Calculated properties

At the ωB97M-V//ωB97X-D3(BJ) level, gaseous NiCl2(PH3) (name: dichloro(phosphine)nickel) (remark: not checked against measurements; spin-contaminated) shows a vertical ionization energy of 9.82 eV.